Compound  System  Method  Remark  Energy of the transition state relative to the neutral dangling bond alone, H2 in the gas and a hole at the valence edge of 4H-SiC [eV]
a Si dangling bond (backed by three C) near the interface of Al2O3 on 4H-SiC(0001)  0.9 Å into the 4H-SiC from interface 1, the Si face, (0001), of 4H-SiC against Al2O3, total charge +1, reaction: Si-H + H on an anion → bare Si + H2  HSE06  one path at one site in one model; the H2 is bound to the site; a doubtful saddle; no saddle lies above both ends; this method missed its lab check  -1.48
Si dangling bond back-bonded to three C atoms near the SiO₂/4H-SiC(112̄0) interface  0.8 Å into the 4H-SiC from interface 2, total charge +1, reaction: Si-H + H in a bond of the channel → bare Si + H2  HSE06  one path at one site in one model; an end point may not be fully relaxed; a higher saddle may be missing; more than one step, with one saddle converged; this method missed its lab check  0.02